First-principles data

time-dependent LDA run on TlRb₅S₄ [P4̄2m] finished: main peak position of the TDDFT energy-loss function = 22.2 eV
time-dependent r2SCAN run on Be₃Ru [Pmmn] finished: main peak position of the TDDFT energy-loss function = 22.8 eV
time-dependent r2SCAN run on Be₂Mg₂P₂S [R3̄m] finished: main peak position of the TDDFT energy-loss function = 18.2 eV
time-dependent LDA run on TcRu2RhB6 [P3m1] finished: main peak position of the TDDFT energy-loss function = 27.4 eV